According to r²SCAN, a Ga atom (bonded to 4 O; 3.74 Å from the defect) at an O vacancy holding one H (charge +1; as H on metal; the missing O was bonded to 2 Ga and 1 Zn; nearest metals Ga at 1.9 Å, Ga at 1.9 Å, Zn at 2.3 Å, Zn at 3.6 Å and Zn at 3.7 Å) in amorphous In-Ga-Zn oxide (In:Ga:Zn = 1:4:1) (remark: not checked against measurements; a learned potential made the glass; without the cell's charged background, about 0.2 eV higher per unit of positive charge; with the core hole its sign may differ) has an initial-state ΔBE(Ga 1s) vs. the Ga mean in the defect-free film of 0.42 eV and a Ga 1s binding energy shift without final-state effects, relative to the same atom in the absence of the defect of 0.10 eV.
At the r²SCAN level, a Ga atom (bonded to 5 O; 2.64 Å from the defect) (the higher in shift of 2 such) at an O vacancy holding two H (charge +2; as one H on metal and a hydroxyl; the missing O was bonded to 3 Ga; nearest metals Ga at 1.7 Å, Ga at 2.1 Å, Ga at 2.9 Å, Ga at 3.3 Å and Ga at 3.4 Å) in amorphous Ga2O3 (a-Ga2O3) (remark: not checked against measurements; a learned potential made the glass; without the cell's charged background, about 0.2 eV higher per unit of positive charge; with the core hole its sign may differ) shows an initial-state ΔBE(Ga 1s) vs. the Ga mean in the defect-free film of 0.70 eV and a Ga 1s binding energy shift without final-state effects, relative to the same atom in the absence of the defect of 0.27 eV.
According to r²SCAN, a Ga atom (bonded to 5 O; 2.74 Å from the defect) at an O vacancy holding one H (charge +1; as H on metal; the missing O was bonded to 3 Ga; nearest metals Ga at 1.7 Å, Ga at 2.7 Å, Ga at 2.8 Å, Ga at 3.1 Å and Ga at 3.4 Å) in amorphous Ga-Zn oxide (Ga:Zn = 5:1) (remark: not checked against measurements; a learned potential made the glass; without the cell's charged background, about 0.2 eV higher per unit of positive charge; with the core hole its sign may differ) has an initial-state ΔBE(Ga 1s) vs. the Ga mean in the defect-free film of 0.42 eV and a Ga 1s binding energy shift without final-state effects, relative to the same atom in the absence of the defect of 0.10 eV.
According to r²SCAN, a Ga atom (bonded to 6 O; 2.57 Å from the defect) at an O vacancy holding two H (charge +2; as one H on metal and a hydroxyl; the missing O was bonded to 2 In and 2 Ga; nearest metals Ga at 1.8 Å, Ga at 1.9 Å, In at 2.7 Å, In at 3.2 Å and Ga at 3.5 Å) in amorphous In-Ga oxide (In:Ga = 2:1) (remark: not checked against measurements; a learned potential made the glass; includes a lasting rearrangement of the glass; without the cell's charged background, about 0.2 eV higher per unit of positive charge; with the core hole its sign may differ) has an initial-state ΔBE(Ga 1s) vs. the Ga mean in the defect-free film of -0.06 eV and a Ga 1s binding energy shift without final-state effects, relative to the same atom in the absence of the defect of 0.24 eV.
According to r²SCAN, a Ga atom (bonded to 5 O; to 4 O without the defect; 3.39 Å from the defect) at an O vacancy (charge +2; the missing O was bonded to 2 Ga and 1 Zn; nearest metals Ga at 2.3 Å, Ga at 2.5 Å, Ga at 2.6 Å, Zn at 3.1 Å and Ga at 3.4 Å) in Ga-Zn-O in the amorphous phase (Ga:Zn at. ratio 2:1) (remark: not checked against measurements; a learned potential made the glass; without the cell's charged background, about 0.2 eV higher per unit of positive charge; with the core hole its sign may differ) has an initial-state ΔBE(Ga 1s) vs. the Ga mean in the defect-free film of 0.16 eV and a Ga 1s binding energy shift without final-state effects, relative to the same atom in the absence of the defect of 0.03 eV.
According to r²SCAN, a Ga atom (bonded to 5 O; 3.74 Å from the defect) at an O vacancy (charge +2; the missing O was bonded to 1 In and 2 Ga; nearest metals Ga at 1.7 Å, Ga at 2.3 Å, In at 2.5 Å, Ga at 3.0 Å and Ga at 3.2 Å) in In-Ga-O in the amorphous phase (In:Ga at. ratio 1:5) (remark: not checked against measurements; a learned potential made the glass; without the cell's charged background, about 0.2 eV higher per unit of positive charge; with the core hole its sign may differ) has an initial-state ΔBE(Ga 1s) vs. the Ga mean in the defect-free film of 0.15 eV and a Ga 1s binding energy shift without final-state effects, relative to the same atom in the absence of the defect of -0.33 eV.
At the r²SCAN level, a Ga atom (with a share of the trapped electrons; neighbours O at 1.87, 1.88 and 1.98 Å; nearest metal Ga at 2.54 Å; 2.83 Å from the defect) at interstitial H (charge -1; as a hydroxyl; nearest metals Ga at 2.4 Å, Ga at 2.6 Å, Zn at 2.7 Å, Ga at 2.8 Å and Ga at 2.8 Å) in Ga-Zn-O in the amorphous phase (Ga:Zn at. ratio 1:1) (remark: not checked against measurements; a learned potential made the glass; metals trap two of the electrons; without the cell's charged background, about 0.2 eV higher per unit of positive charge; with the core hole its sign may differ) shows an initial-state ΔBE(Ga 1s) vs. the Ga mean in the defect-free film of -0.16 eV and a Ga 1s binding energy shift without final-state effects, relative to the same atom in the absence of the defect of -0.32 eV.
At the r²SCAN level, a Ga atom (bonded to 4 O; 3.95 Å from the defect) at interstitial H (charge -1; as H on metal; nearest metals Zn at 1.6 Å, Ga at 1.7 Å, Ga at 3.2 Å, Ga at 3.5 Å and Zn at 3.6 Å) in amorphous oxide with a metal composition of In:Ga:Zn = 2:3:1 (remark: not checked against measurements; a learned potential made the glass; usually not the lowest form at this charge; without the cell's charged background, about 0.2 eV higher per unit of positive charge; with the core hole its sign may differ) shows an initial-state ΔBE(Ga 1s) vs. the Ga mean in the defect-free film of -0.59 eV and a Ga 1s binding energy shift without final-state effects, relative to the same atom in the absence of the defect of 0.08 eV.
At the r²SCAN level, a Ga atom (neighbours O at 1.81, 1.84, 1.85 and 1.89 Å; nearest metal Ga at 2.91 Å) in In-Ga-O in the amorphous phase (In:Ga at. ratio 1:2) (defect-free, quenched sample 4) (remark: not checked against measurements; a learned potential made the glass) shows an initial-state ΔBE(Ga 1s) vs. the Ga mean in the defect-free film of -0.26 eV.
According to r²SCAN, a Ga atom (bonded to 4 O; 3.36 Å from the defect) at an O vacancy with one H 2.8 Å away (charge -1; as H on metal; the missing O was bonded to 4 In; the metals nearest to the vacant site are In at 1.7 Å, In at 2.0 Å, In at 2.2 Å, In at 2.4 Å and Ga at 3.4 Å) in amorphous oxide with a metal composition of In:Ga:Zn = 3:2:1 (remark: not checked against measurements; a learned potential made the glass; it may ionize in a larger cell; metals trap two of the electrons, and in HSE06 such forms are almost never as stable as charge +1; without the cell's charged background, about 0.2 eV higher per unit of positive charge; with the core hole its sign may differ) has an initial-state ΔBE(Ga 1s) vs. the Ga mean in the defect-free film of -0.10 eV and a Ga 1s binding energy shift without final-state effects, relative to the same atom in the absence of the defect of -0.25 eV.
At the r²SCAN level, a Ga atom (bonded to 4 O; 3.72 Å from the defect) at interstitial H (charge -1; as a hydroxyl; nearest metals Zn at 2.3 Å, Zn at 2.4 Å, Ga at 2.6 Å, Zn at 2.6 Å and In at 3.0 Å) in amorphous oxide with a metal composition of In:Ga:Zn = 1:3:6 (remark: not checked against measurements; a learned potential made the glass; metals trap two of the electrons, and in HSE06 such forms are almost never as stable as charge +1; includes a lasting rearrangement of the glass; without the cell's charged background, about 0.2 eV higher per unit of positive charge; with the core hole its sign may differ) shows an initial-state ΔBE(Ga 1s) vs. the Ga mean in the defect-free film of 0.02 eV and a Ga 1s binding energy shift without final-state effects, relative to the same atom in the absence of the defect of -0.03 eV.
According to r²SCAN, a Ga atom (bonded to 4 O; 3.77 Å from the defect) at an O vacancy (charge +2; the missing O was bonded to 3 In and 1 Ga; nearest metals In at 2.1 Å, Ga at 2.4 Å, In at 2.5 Å, In at 2.7 Å and Ga at 3.3 Å) in amorphous In-Ga oxide (In:Ga = 3:1) (remark: not checked against measurements; a learned potential made the glass; without the cell's charged background, about 0.2 eV higher per unit of positive charge; with the core hole its sign may differ) has an initial-state ΔBE(Ga 1s) vs. the Ga mean in the defect-free film of 0.15 eV and a Ga 1s binding energy shift without final-state effects, relative to the same atom in the absence of the defect of 0.04 eV.